First-principles data

Within HSE06, interstitial hydrogen near the interfaces of SiO2 on the polar basal faces of 4H-SiC (1.5 Å into the amorphous SiO2 from interface 2, the C face, (000-1), of 4H-SiC against SiO2, bonded to 2 O at charge +1, bonded to 1 O at charge -1) (remark: one site in one model; shallow levels aren't counted; includes a wider rearrangement of the stack; the H stays a proton, with its electrons on the stack's own atoms; its depth differs with its charge) is found to have a stable charge with the Fermi level at the VBM of 4H-SiC of 1 e and a stable charge with the Fermi level at the CBM of 4H-SiC of -1 e.